Computed values

r²SCAN+rVV10 gives Rb₄SbBr [C2/c] a formation energy of -0.94 eV atom⁻¹.
r²SCAN+rVV10 predicts that Ti₅Te₈ [C2/m] has a density of states at the Fermi energy of 0.37 per eV per atom.
r²SCAN predicts that YCm₄N₅ [I4/m] has a N 2p orbital occupancy per atom of 4.0 and a centroid of the occupied N 2p PDOS (EF = 0) of -2.82 eV.
r²SCAN predicts that Y₄GeS₃ [R3̄m] has a ħω_p (intraband, unscreened) of 3.58 eV, a minimum unscreened plasma energy over polarizations of 2.74 eV, a first (lowest) plasmon energy of 17.11 eV, a plasmonic figure of merit −ε′/ε″ at 633 nm of 0.13, a solar absorptance of an opaque sample of 50 % and a VLT (10 nm film) of 55 %.
r²SCAN+U shifted to the HSE06 gap gives VWO4 [I41md] a calculated absorption onset relative to the band gap of 0.09 eV, a photon energy hν at the 10 per micron onset of direct absorption of 1.48 eV, an absorption coefficient at 589 nm from direct transitions of 9.6 per μm and an ideal solar cell efficiency η (thickness L = 0.5 μm, direct absorption) of 27.4 %.
r²SCAN gives LiZrPdTl [F4̄3m] a formation energy of -0.46 eV atom⁻¹.
r²SCAN gives BaCaMg₂Ga₂ [P3̄m1] a ⟨ε2^inter⟩ (800–2500 nm) of 27.
r²SCAN+U gives BaYFe2O5 [Pmma] a C11 of 240 GPa, a C12 of 161 GPa, a C13 of 68.9 GPa, a C22 of 263 GPa, a C23 of 71.4 GPa and a C33 of 200 GPa.